{"formula": "CsHg(CO3)F", "sg": "P-6", "xc": "DD-r2SCANH with spin-orbit coupling", "calculated band-gap energy [eV]": 5.3}
{"formula": "Hf2W3Zn", "sg": "No. 166", "xc": "a learned potential, on a structure that the potential relaxed and DFT didn't", "MLIP-relaxed volume (no DFT relaxation) [Å^3/atom]": 17.58, "formation energy from a machine-learning potential on its own relaxed structure without DFT relaxation [eV/atom]": -0.015, "machine-learned force field energy above the hull of competing phases (MLFF-optimised geometry, not optimised by DFT) [meV/atom]": 150}
{"formula": "CsCu3NiTe3", "sg": "No. 25", "xc": "r2SCAN+rVV10", "D_calc [g/cc]": 6.61, "energy above the lowest-energy combination of other phases [meV/atom]": 93, "cohesive energy Ec [eV/atom]": 3.49, "total density of states (TDOS) at EF [per eV per atom]": 0.47}
{"formula": "CaCr2Al20", "sg": "Fd-3m", "xc": "r2SCAN meta-GGA", "remark": "the magnetic order is undecided", "magnetic moment per atom [μ_B/atom]": 0.1}